Formula  Space group  Method  ΔEf [eV atom⁻¹]
intermetallic CuAuSn  P4/nmm  DFT-LDA  0.01
CuHg2InS4 (copper mercury indium sulfide)  Cm  MACE-MPA-0 (machine-learned potential)  -0.29